HSE06 on r²SCAN geometries gives an O atom (bonded to 2 In and 2 Ga; 3.32 Å from the defect) at interstitial H (charge -1; as H on metal; nearest metals In at 1.9 Å, In at 2.3 Å, Ga at 3.0 Å, Ga at 3.1 Å and In at 3.2 Å) in amorphous In-Ga mixed oxide with a molar In-to-Ga ratio of 2:1 (remark: such values missed their lab check; a learned potential made the glass; usually not the lowest form at this charge) a C_Q(¹⁷O) of -2.42 MHz.
r²SCAN with semicore states gives an O atom (bonded to 4 In at 2.13 to 2.48 Å) in amorphous In-Zn mixed oxide with a molar In-to-Zn ratio of 2:1 (defect-free, quenched sample 8) (remark: such values missed their lab check; a learned potential made the glass) a C_Q(¹⁷O) of 3.60 MHz.
HSE06 on r²SCAN geometries predicts that an O atom (bonded to 3 Ga; 2.61 Å from the defect) at an O vacancy holding one H (charge -1; as H on metal; the missing O was bonded to 3 Ga; nearest metals Ga at 1.9 Å, Ga at 2.0 Å, Ga at 2.5 Å, Ga at 2.9 Å and Zn at 3.0 Å) in amorphous Ga-Zn oxide (Ga:Zn = 5:1) (remark: such values missed their lab check; a learned potential made the glass; metals trap two of the electrons; includes a lasting rearrangement of the glass; the sign means little, as η is near 1) has a C_Q(¹⁷O) of 4.38 MHz.
LAK on r²SCAN geometries predicts that an O atom (bonded to 1 Ga and 3 Zn at 1.84 to 2.09 Å) in amorphous Ga-Zn oxide (Ga:Zn = 1:5) (defect-free, quenched sample 6) (remark: such values missed their lab check; a learned potential made the glass; the sign means little, as η is near 1) has a C_Q(¹⁷O) of 2.99 MHz.
LAK on r²SCAN geometries gives an O atom (bonded to 1 In, 1 Ga and 2 Zn; 2.54 Å from the defect) at an O vacancy holding two H (charge 0; as two H on metals; the missing O was bonded to 3 In and 1 Zn; nearest metals In at 2.0 Å, Zn at 2.3 Å, In at 2.5 Å, In at 2.5 Å and Zn at 2.6 Å) in amorphous InGaZnO_x (In/Ga/Zn molar ratio 2/1/3) (remark: such values missed their lab check; a learned potential made the glass) a C_Q(¹⁷O) of 2.00 MHz.
LAK on r²SCAN geometries predicts that an O atom (bonded to 2 Ga and 1 Zn; 2.62 Å from the defect) at interstitial H (charge -1; as H on metal; nearest metals Ga at 1.5 Å, Ga at 2.7 Å, Ga at 2.8 Å, Ga at 3.2 Å and Zn at 3.3 Å) in low-density non-crystalline InGaZnO4 (mass density 5.53 g/cm³) (remark: such values missed their lab check; a learned potential made the glass; usually not the lowest form at this charge; includes a lasting rearrangement of the glass) has a C_Q(¹⁷O) of -4.63 MHz.
DFT (r2SCAN) gives an O atom (bonded to 1 Ga and 2 Zn; 3.02 Å from the defect) at an O vacancy holding one H (charge +1; as H on metal; the missing O was bonded to 2 Ga and 1 Zn; nearest metals Ga at 1.8 Å, Zn at 2.0 Å, Ga at 2.8 Å, Ga at 3.5 Å and Ga at 3.6 Å) in amorphous Ga-Zn mixed oxide with a molar Ga-to-Zn ratio of 1:1 (remark: such values missed their lab check; a learned potential made the glass; the sign means little, as η is near 1) a C_Q(¹⁷O) of 4.93 MHz and a quadrupole asymmetry parameter η of 0.95.
DFT (r2SCAN) gives an O atom (bonded to 1 In and 2 Ga; to 2 In and 2 Ga without the defect; 2.96 Å from the defect) at an O vacancy holding one H (charge -1; as H on metal; the missing O was bonded to 3 Ga; nearest metals Ga at 1.6 Å, Ga at 2.1 Å, Ga at 2.9 Å, In at 3.1 Å and In at 3.4 Å) in amorphous In-Ga mixed oxide with a molar In-to-Ga ratio of 1:2 (remark: such values missed their lab check; a learned potential made the glass; metals trap two of the electrons, and in HSE06 such forms are almost never as stable as charge +1; includes a lasting rearrangement of the glass) a C_Q(¹⁷O) of 6.14 MHz and a quadrupole asymmetry parameter η of 0.44.
DFT (r2SCAN) gives an O atom (bonded to 1 Ga and 2 Zn; 3.78 Å from the defect) at interstitial H (charge -1; as a hydroxyl; nearest metals Ga at 2.4 Å, Zn at 2.4 Å, Zn at 2.5 Å, Ga at 3.0 Å and Ga at 3.4 Å) in amorphous Ga-Zn mixed oxide with a molar Ga-to-Zn ratio of 2:1 (remark: such values missed their lab check; a learned potential made the glass; metals trap two of the electrons; includes a lasting rearrangement of the glass) a C_Q(¹⁷O) of 4.48 MHz and a quadrupole asymmetry parameter η of 0.61.
LAK on r²SCAN geometries gives an O atom (bonded to 2 Ga and 1 Zn; 2.75 Å from the defect) at an O vacancy holding one H (charge +1; as H on metal; the missing O was bonded to 1 Ga and 2 Zn; nearest metals Ga at 1.7 Å, Zn at 2.0 Å, Zn at 2.1 Å, Ga at 3.0 Å and Zn at 3.4 Å) in amorphous Ga-Zn oxide (Ga:Zn = 1:2) (remark: such values missed their lab check; a learned potential made the glass) a C_Q(¹⁷O) of 4.59 MHz.